Calculations on V_O in a-In-Ga-Mg-O (In:Ga:Mg = 1:1:1) (EF = E_CBM, μ = ½E(O2)) with HSE06 (relaxed in HSE06) (remark: a learned potential made the glass; not checked against measurements; at some sites another trap is over 1 eV lower) yield a site-to-site standard deviation of the formation energy in charge state 0 of 0.46 eV.
With HSE06 (relaxed in HSE06), we obtain for an O vacancy holding one H in amorphous In-Si oxide (In:Si = 5:1) (Fermi level at the conduction band minimum, against ½O2 and ½H2) (remark: a learned potential made the glass; not checked against measurements) a site-to-site standard deviation of the formation energy in charge state +1 of 0.41 eV.